Ni2Ir3La (No. 191) by DFT (PBEsol) -> bulk modulus 221 GPa
ordered W1.5Mo1.5Pt (No. 115), -1.2% equibiaxial strain in (001) by LAK -> density of states within about 0.2 eV of the Fermi level 0.690 states/eV per atom
bismuth oxytelluride (No. 139) by DFT-LDA (remark: doubtful: it includes the strain energy of another functional's geometry) -> formation energy -1.1 eV per atom
Hg2Zn2S3Te (R3m), +1% biaxial strain in the (11-20) plane, other dimensions held by DFT (PBEsol) -> energy relative to the unstrained cell 1.775 meV/atom, mean in-plane stress, positive in tension 1.301 GPa
In6P4AsSb (No. 156), -2% equibiaxial strain in (0001) by r2SCANh -> calculated smallest direct gap 0.206 eV
Sr2AuCuP2 (P-6m2) by HISS -> volume 22 Å³ per atom
Cs2NaFeBr6 (Fm-3m) by vdW-DF2 (remark: not the ground state) -> magnetic moment 0.5 μB per atom
Al6P3AsSb2 (No. 156) by r2SCANh -> calculated band gap 1.0 eV